With r2SCAN+rVV10, we obtain for a (0001)-oriented ScInSe2 surface (space group R-3m, no. 166) (remark: may be polar) a surface formation energy of 0.6 J/m^2.